{"formula": "HfO2(-111) (monoclinic, fluorinated surface, 18.3 F/nm²)", "case": "reaction Hf* + PMe3(g) → Hf(PMe3)* at a top Hf atom (originally bonded to 6 F; already out on the surface, 6.3 Å from its lattice site), rebuilt surface geometry, in-plane cell area 1.31 nm²", "xc": "RPBE//r2SCAN+rVV10", "remark": "not checked against measurements; a state may be metastable; the surface has many rebuilt forms, and lower ones may exist; the surface is metastable, as it has a lower form", "reaction energy of ligand uptake [eV]": -0.34}
{"formula": "five-coordinate site of α-AlF3(01-12)", "case": "reaction Al(OH)2* + F* + H2O(g) → Al(OH)3* + HF(g) at a top Al atom (originally bonded to 5 F), lateral cell area of 1.92 nm²", "xc": "r2SCAN+rVV10", "remark": "not checked against measurements", "reaction energy of ligand uptake [eV]": 0.46}